Computed values

transition-state theory with Eckart tunneling on PW6B95-D3(BJ)//ωB97X-D3(BJ) gives the gas-phase protolysis Rh(EtCp)(cod) + HCOOH → Rh(HCOO)(cod) + EtCpH (EtCpH: 1-ethylcyclopentadiene, cod: 1,5-cyclooctadiene) (remark: the same calculation in ωB97M-V missed its lab check on rates; part of the path wasn't followed, so the barrier may be higher) a log10 k at 100 °C (high-pressure limit, k in cm³ molecule⁻¹ s⁻¹) of -29.4, a log10 k at 200 °C (high-pressure limit, k in cm³ molecule⁻¹ s⁻¹) of -26.5, a log10 k at 300 °C (high-pressure limit, k in cm³ molecule⁻¹ s⁻¹) of -24.5 and a log10 k at 400 °C (high-pressure limit, k in cm³ molecule⁻¹ s⁻¹) of -23.1. transition-state theory with Eckart tunneling on r2SCAN-D4//ωB97X-D3(BJ) gives the gas-phase oxidative addition of CH₃OH to Pt(CH₃)₂(CO) to form PtH(CH₃O)(CH₃)₂(CO) (remark: the same calculation in ωB97M-V missed its lab check on rates; may be far slower at low pressure) a log10 k at 100 °C (high-pressure limit, k in cm³ molecule⁻¹ s⁻¹) of -26.0, a log10 k at 200 °C (high-pressure limit, k in cm³ molecule⁻¹ s⁻¹) of -23.6, a log10 k at 300 °C (high-pressure limit, k in cm³ molecule⁻¹ s⁻¹) of -22.0 and a log10 k at 400 °C (high-pressure limit, k in cm³ molecule⁻¹ s⁻¹) of -20.8.